Computed values

When Cs4IrH6 (space group R-3c, #167) is calculated with r²SCAN+rVV10, the formation energy per atom is -0.36 eV per atom.
When La3Ni3Cu (space group Cmcm) is calculated with r²SCAN, the formation energy per atom is -0.25 eV per atom.
When ordered BaSe1.5S0.5 (space group P1, #1) is calculated with r²SCAN+rVV10, the formation energy per atom is -1.64 eV per atom.
When TiNbS4 (space group C2/m, #12) is calculated with r²SCAN+rVV10, the formation energy per atom is -1.35 eV per atom.